Simulation summary

a 16-formula-unit rock-salt MgO cell with 2 Y on the Mg sublattice and 1 empty Mg site (lowest-energy configuration found, zero stress, space group C2, pseudocubic axes a ≤ b ≤ c, single-domain response at 0 K and constant strain) was studied in PBEsol (remark: the same calculation in r2SCAN+rVV10 missed its lab check; r2SCAN+rVV10 misses the rise in permittivity seen in real (Be,Mg)O films), where its average static dielectric constant equals 13.7, its static relative permittivity along the a axis equals 12.2, its static dielectric constant along b equals 14.5 and its total (ionic + electronic) dielectric constant in the c direction equals 14.5.
P21/c ZrO2 with N and Cl substituting for 3.12% and 3.12% of the anions respectively (no applied stress or strain, modeled with a Zr32O60N2Cl2 cell) was studied in LDA, where its average low-frequency dielectric constant at constant strain equals 20.0, its lowest eigenvalue of the clamped static dielectric tensor equals 16.6, its second-largest principal static permittivity at constant strain equals 20.8 and its highest principal component of the static clamped-strain permittivity equals 22.6.
Within LDA, (La,Y):Hf0.5Zr0.5O2, tetragonal P42/nmc, 6.25% La plus 6.25% Y cation-site substitution with compensating vacancies on 3.12% of O sites (no applied stress, one SQS realization with cell contents Hf14Zr14La2Y2O62) (remark: the same calculation in r2SCAN+rVV10 missed its lab check) is found to have an average low-frequency dielectric constant at constant strain of 34.2, a lowest eigenvalue of the clamped static dielectric tensor of 26.5, a second-largest principal static permittivity at constant strain of 35.9 and a highest principal component of the static clamped-strain permittivity of 40.3.
Within PBEsol, rutile TiO2 codoped with 2 Zn_Ti and 4 Ta_Ti per 12 f.u. (lowest arrangement found, stress-free, space group Cmmm, the ideal rutile cell's axes a ≤ b, single domain at 0 K and fixed strain) (remark: the same calculation in r2SCAN+rVV10 missed its lab check; undoped rutile TiO2 comes out much too soft) is found to have an average static dielectric constant of 162, a static relative permittivity along the a axis of 189, a static dielectric constant along b of 189 and a total (ionic + electronic) dielectric constant in the c direction of 108.
P21/c HfO2 with 12.5% of the cations replaced by Y, charge-balanced by O vacancies at 3.12% site concentration (in-plane cell vectors of the polar phase's (001) plane scaled by -2% biaxial strain, own orientation of lowest energy, one special quasi-random Hf28Y4O62 cell) was studied in r²SCAN+rVV10 (remark: not checked against measurements), where its average low-frequency dielectric constant at constant strain equals 16.4, its out-of-plane static dielectric constant (constant strain, long axis parallel to the film normal, twofold axis perpendicular to it) equals 14.8, its orientationally averaged ε_∞ equals 4.48, its lowest eigenvalue of the clamped static dielectric tensor equals 14.4, its second-largest principal static permittivity at constant strain equals 16.9 and its highest principal component of the static clamped-strain permittivity equals 17.8.
Sc/P co-doped tetragonal Hf0.5Zr0.5O2 (P42/nmc) with 6.25% Sc and 6.25% P on the cation sites (no applied stress, one SQS realization with cell contents Hf14Zr14Sc2P2O64) was studied in LDA (remark: the same calculation in r2SCAN+rVV10 missed its lab check; the tetragonal cell is distorted, and is tetragonal only on average; the cell is held, and may deform if free; linear only in small fields), where its average low-frequency dielectric constant at constant strain equals 39.0, its lowest eigenvalue of the clamped static dielectric tensor equals 23.9, its second-largest principal static permittivity at constant strain equals 38.5 and its highest principal component of the static clamped-strain permittivity equals 54.6.
Within r²SCAN+rVV10, Sr/Ta co-doped tetragonal Hf0.5Zr0.5O2 (P42/nmc) with 6.25% Sr and 12.5% Ta on the cation sites (no applied stress, one SQS realization with cell contents Hf13Zr13Ta4Sr2O64) (remark: this method missed its lab check; the tetragonal cell is distorted, and is tetragonal only on average) is found to have an average low-frequency dielectric constant at constant strain of 29.5, a lowest eigenvalue of the clamped static dielectric tensor of 26.0, a second-largest principal static permittivity at constant strain of 30.2 and a highest principal component of the static clamped-strain permittivity of 32.4.
Within r²SCAN+rVV10, Hf0.5Zr0.5O2 (polar orthorhombic, No. 29) doped with Ge and Ce on 6.25% and 6.25% of the cation sites respectively (no applied stress, one SQS realization with cell contents Hf14Zr14Ge2Ce2O64) is found to have an average low-frequency dielectric constant at constant strain of 25.9, a low-frequency dielectric constant along [100], the long axis, at constant strain of 20.7, a clamped static relative permittivity along b of 27.7 and a static relative permittivity ε_r along the polar c-axis at constant strain of 29.1.
Ti-site co-substituted BaTiO3 perovskite (1 In + 1 Nb, 8-f.u. cell) (lowest-energy configuration found, relaxed at zero stress, space group Cm, pseudocubic axes a ≤ b ≤ c, single domain, clamped, 0 K) was studied in r²SCAN+rVV10 with PBEsol's Born charges and ε∞ (remark: this method missed its lab check; the cell is polar, so this may be a frozen ferroelectric's response), where its average static dielectric constant equals 51.4, its static relative permittivity along the a axis equals 63.2, its static dielectric constant along b equals 63.2 and its total (ionic + electronic) dielectric constant in the c direction equals 27.7.
Within HSE06, monoclinic (P21/c) Hf0.5Zr0.5O2 with Sr on 3.12% of the cation sites and Ta on 6.25% of the cation sites (stress-free, one quasi-random Zr15Hf14Ta2SrO64 cell) is found to have an average low-frequency dielectric constant at constant strain of 18.9, a lowest eigenvalue of the clamped static dielectric tensor of 15.6, a second-largest principal static permittivity at constant strain of 19.7 and a highest principal component of the static clamped-strain permittivity of 21.5.
Within LDA, t-HfO2:Lu (P42/nmc) with 6.25% Lu on the cation sublattice and 1.56% charge-compensating V_O on the O sublattice (in-plane cell vectors of the polar phase's (111) plane scaled by -2% biaxial strain, own orientation of lowest energy, one special quasi-random Hf30Lu2O63 cell) (remark: the same calculation in r2SCAN+rVV10 missed its lab check; the tetragonal cell is distorted, and is tetragonal only on average) is found to have an average low-frequency dielectric constant at constant strain of 35.7, a static permittivity normal to the film at fixed strain, with its fourfold axis at about 55° to the film's normal of 42.3, a lowest eigenvalue of the clamped static dielectric tensor of 20.0, a second-largest principal static permittivity at constant strain of 35.1 and a highest principal component of the static clamped-strain permittivity of 51.8.
calcium-doped tetragonal HfO2 (P42/nmc), 3.12% of cation sites, with O vacancies on 1.56% (compensating) plus 3.12% (uncompensated) of O sites (no applied stress, one SQS realization with cell contents Hf31CaO61) was studied in HSE06 (remark: the same calculation in r2SCAN+rVV10 missed its lab check; the tetragonal cell is distorted, and is tetragonal only on average), where its average low-frequency dielectric constant at constant strain equals 33.0, its lowest eigenvalue of the clamped static dielectric tensor equals 19.3, its second-largest principal static permittivity at constant strain equals 36.1 and its highest principal component of the static clamped-strain permittivity equals 43.5.
Within HSE06, La/Mo co-doped tetragonal HfO2 (P42/nmc) with 12.5% La and 6.25% Mo on the cation sites (no applied stress, one SQS realization with cell contents Hf26La4Mo2O64) (remark: the same calculation in r2SCAN+rVV10 missed its lab check; the tetragonal cell is distorted, and is tetragonal only on average) is found to have an average low-frequency dielectric constant at constant strain of 31.2, a lowest eigenvalue of the clamped static dielectric tensor of 21.3, a second-largest principal static permittivity at constant strain of 34.4 and a highest principal component of the static clamped-strain permittivity of 37.9.
ZrO2:Al,V (3.12 and 3.12 cat%, respectively) in the monoclinic P21/c phase (no applied stress, one SQS realization with cell contents Zr30AlVO64) was studied in HSE06, where its average low-frequency dielectric constant at constant strain equals 20.2, its lowest eigenvalue of the clamped static dielectric tensor equals 16.7, its second-largest principal static permittivity at constant strain equals 20.9 and its highest principal component of the static clamped-strain permittivity equals 23.1.
Hf0.5Zr0.5O2 (polar orthorhombic, No. 29) doped with Y on 6.25% of cation sites and H on 3.12% of anion sites (no applied stress, one SQS realization with cell contents Hf15Zr15Y2O62H2) was studied in r2SCAN, where its average low-frequency dielectric constant at constant strain equals 23.4, its low-frequency dielectric constant along [100], the long axis, at constant strain equals 20.1, its clamped static relative permittivity along b equals 24.8 and its static relative permittivity ε_r along the polar c-axis at constant strain equals 25.2.
vacancy-compensated Ba-doped Pca2₁ HfO2, Ba on 6.25% of cation sites and vacancies on 3.12% of O sites ((111) film, equibiaxial strain 0%, one SQS realization, cell contents Hf30Ba2O62) was studied in r²SCAN+rVV10 (remark: not checked against measurements), where its average low-frequency dielectric constant at constant strain equals 21.5, its clamped out-of-plane dielectric constant of the film (static) equals 22.2, its orientationally averaged ε_∞ equals 4.69, its low-frequency dielectric constant along [100], the long axis, at constant strain equals 19.9, its clamped static relative permittivity along b equals 21.6 and its static relative permittivity ε_r along the polar c-axis at constant strain equals 23.2.
Y/W co-doped tetragonal ZrO2 (P42/nmc) with 6.25% Y and 3.12% W on the cation sites (no applied stress, one SQS realization with cell contents Zr29Y2WO64) was studied in HSE06 (remark: the same calculation in r2SCAN+rVV10 missed its lab check), where its average low-frequency dielectric constant at constant strain equals 40.3, its lowest eigenvalue of the clamped static dielectric tensor equals 21.9, its second-largest principal static permittivity at constant strain equals 45.1 and its highest principal component of the static clamped-strain permittivity equals 53.8.
Within PBEsol, anatase-phase TiO2 with 1 Ti replaced by Er and 1 O replaced by F in a cell of 16 formula units (lowest-energy arrangement found, σ = 0, space group Pm, anatase reference axes with a ≤ b, monodomain at 0 K, constant strain) (remark: the same calculation in r2SCAN+rVV10 missed its lab check; functionals disagree over twofold along one direction; functionals disagree on whether it's polar; the cell is polar, so this may be a frozen ferroelectric's response) is found to have an average static dielectric constant of 51.4, a static relative permittivity along the a axis of 54.8, a static dielectric constant along b of 71.7 and a total (ionic + electronic) dielectric constant in the c direction of 27.8.
P21/c monoclinic HfO2 with cation-site Y (3.12%) and anion-site F (1.56%) (no applied stress, one SQS realization with cell contents Hf31YO63F) was studied in r2SCAN, where its average low-frequency dielectric constant at constant strain equals 17.5, its lowest eigenvalue of the clamped static dielectric tensor equals 14.5, its second-largest principal static permittivity at constant strain equals 18.2 and its highest principal component of the static clamped-strain permittivity equals 19.8.
a 16-formula-unit rock-salt MgO cell with 1 Ti on the Mg sublattice and 1 empty Mg site (lowest-energy arrangement found, stress-free, space group I4/mmm, pseudocubic axes with a ≤ b ≤ c, single domain at 0 K, clamped strain) was studied in r²SCAN+rVV10 with PBEsol's Born charges and ε∞ (remark: this method missed its lab check; r2SCAN+rVV10 misses the rise in permittivity seen in real (Be,Mg)O films), where its average static dielectric constant equals 12.1, its static relative permittivity along the a axis equals 12.9, its static dielectric constant along b equals 12.9 and its total (ionic + electronic) dielectric constant in the c direction equals 10.5.
Within PBEsol, vacancy-compensated Pr-doped Pca2₁ Hf0.5Zr0.5O2, Pr on 12.5% of cation sites and vacancies on 3.12% of O sites (no applied stress, one SQS realization with cell contents Hf14Zr14Pr4O62) is found to have an average low-frequency dielectric constant at constant strain of 26.3, a low-frequency dielectric constant along [100], the long axis, at constant strain of 22.6, a clamped static relative permittivity along b of 27.0 and a static relative permittivity ε_r along the polar c-axis at constant strain of 29.3.
vacancy-compensated Sc-doped Pca2₁ Hf0.25Zr0.75O2, Sc on 12.5% of cation sites and vacancies on 3.12% of O sites (no applied stress, one SQS realization with cell contents Zr21Hf7Sc4O62) was studied in PBEsol, where its average low-frequency dielectric constant at constant strain equals 31.5, its low-frequency dielectric constant along [100], the long axis, at constant strain equals 22.2, its clamped static relative permittivity along b equals 27.7 and its static relative permittivity ε_r along the polar c-axis at constant strain equals 44.5.
Within r²SCAN+rVV10, the monoclinic P21/c structure of ZrO2 doped with aluminum on 12.5% of the cation sites, compensated by vacancies on 3.12% of the O sites, the dopants being clustered on neighbouring sites (no applied stress or strain, modeled with a Zr28Al4O62 cell) is found to have an average low-frequency dielectric constant at constant strain of 18.8, a lowest eigenvalue of the clamped static dielectric tensor of 16.3, a second-largest principal static permittivity at constant strain of 18.6 and a highest principal component of the static clamped-strain permittivity of 21.5.
Within r²SCAN+rVV10 with PBEsol's Born charges and ε∞, RP-phase Sr5Ti4O13 co-doped with 2 La at the Sr site and 2 Sc at the Ti site per 2 f.u. (lowest-energy configuration located, stress-free, space-group symmetry P-1, ideal Ruddlesden-Popper axes with a ≤ b, clamped single domain at 0 K) (remark: this method missed its lab check) is found to have an average static dielectric constant of 88.3, a static relative permittivity along the a axis of 130, a static dielectric constant along b of 104 and a total (ionic + electronic) dielectric constant in the c direction of 30.7.
Within r2SCAN, tetragonal (P42/nmc) HfO2 with La on 6.25% of the cation sites and compensating vacancies on 1.56% of the O sites, with the dopants filling adjacent cation planes in turn, normal to the polar phase's c axis (stress-free, Hf30La2O63 cell) (remark: the same calculation in r2SCAN+rVV10 missed its lab check; the tetragonal cell is distorted, and is tetragonal only on average; linear only in small fields) is found to have an average low-frequency dielectric constant at constant strain of 44.7, a lowest eigenvalue of the clamped static dielectric tensor of 25.3, a second-largest principal static permittivity at constant strain of 29.9 and a highest principal component of the static clamped-strain permittivity of 78.9.
Within PBEsol, the 8-formula-unit BaTiO3 perovskite supercell with 1 La substituted for Ba and 1 N for O (lowest-energy configuration found, relaxed at zero stress, space group Cm, pseudocubic axes a ≤ b ≤ c, single domain, clamped, 0 K) (remark: the same calculation in r2SCAN+rVV10 missed its lab check; the cell is polar, so this may be a frozen ferroelectric's response) is found to have an average static dielectric constant of 99.7, a static relative permittivity along the a axis of 123, a static dielectric constant along b of 123 and a total (ionic + electronic) dielectric constant in the c direction of 52.3.
Hf0.5Zr0.5O2:Ca,Ta (3.12 and 6.25 cat%, respectively) in the monoclinic P21/c phase (no applied stress, one SQS realization with cell contents Zr15Hf14Ta2CaO64) was studied in LDA, where its average low-frequency dielectric constant at constant strain equals 18.9, its lowest eigenvalue of the clamped static dielectric tensor equals 15.2, its second-largest principal static permittivity at constant strain equals 19.7 and its highest principal component of the static clamped-strain permittivity equals 21.7.
Within r²SCAN+rVV10, monoclinic (P21/c) Hf0.75Zr0.25O2 with Sc on 12.5% of the cation sites and compensating vacancies on 3.12% of the O sites (stress-free, one quasi-random Hf21Zr7Sc4O62 cell) is found to have an average low-frequency dielectric constant at constant strain of 17.3, a lowest eigenvalue of the clamped static dielectric tensor of 14.8, a second-largest principal static permittivity at constant strain of 18.1 and a highest principal component of the static clamped-strain permittivity of 18.9.
Within HSE06, ZrO2:Sc,Mo (12.5 and 6.25 cat%, respectively) in the monoclinic P21/c phase (no applied stress, one SQS realization with cell contents Zr26Sc4Mo2O64) is found to have an average low-frequency dielectric constant at constant strain of 20.9, a lowest eigenvalue of the clamped static dielectric tensor of 16.6, a second-largest principal static permittivity at constant strain of 21.6 and a highest principal component of the static clamped-strain permittivity of 24.4.
Within r²SCAN+rVV10, tetragonal (P42/nmc) ZrO2 with Y on 12.5% of the cation sites, Si on 6.25% of the cation sites and compensating vacancies on 3.12% of the O sites (stress-free, one quasi-random Zr26Y4Si2O62 cell) (remark: this method missed its lab check; the tetragonal cell is distorted, and is tetragonal only on average) is found to have an average low-frequency dielectric constant at constant strain of 30.7, a lowest eigenvalue of the clamped static dielectric tensor of 27.1, a second-largest principal static permittivity at constant strain of 29.7 and a highest principal component of the static clamped-strain permittivity of 35.4.
HfO2 (polar orthorhombic, No. 29) doped with Sc and Mo on 12.5% and 6.25% of the cation sites respectively (no applied stress, one SQS realization with cell contents Hf26Sc4Mo2O64) was studied in LDA, where its average low-frequency dielectric constant at constant strain equals 22.9, its low-frequency dielectric constant along [100], the long axis, at constant strain equals 19.9, its clamped static relative permittivity along b equals 25.4 and its static relative permittivity ε_r along the polar c-axis at constant strain equals 23.4.
Within LDA, Al/V co-doped tetragonal HfO2 (P42/nmc) with 9.38% Al and 9.38% V on the cation sites (no applied stress, one SQS realization with cell contents Hf26Al3V3O64) (remark: the same calculation in r2SCAN+rVV10 missed its lab check; the tetragonal cell is distorted, and is tetragonal only on average) is found to have an average low-frequency dielectric constant at constant strain of 27.9, a lowest eigenvalue of the clamped static dielectric tensor of 18.7, a second-largest principal static permittivity at constant strain of 26.8 and a highest principal component of the static clamped-strain permittivity of 38.1.